DFT results

Within r²SCAN+U+rVV10, Sn2VI6 (No. 12) is found to have an effective electron mass in the b direction of 0.67 m_0, an effective mass of electrons at an angle of 14° to [101] of 1.2 m_0 and an effective mass of electrons at an angle of 11° to [10−1] of 4.3 m_0.

Zr2CuAg (P4mm) was studied in r2SCAN, where its Zr 4d contribution to N(EF) in states per eV per Zr atom equals 0.73, its Cu 3d contribution to N(EF) in states per eV per Cu atom equals 0.059 and its Ag 4d contribution to N(EF) in states per eV per Ag atom equals 0.036.